Simulation summary

Compound & Symmetry & Theory & Magnetic moment per atom [μB per atom] \\
\hline
PtCu7 & Fm-3m & r2SCAN meta-GGA & 0.00 \\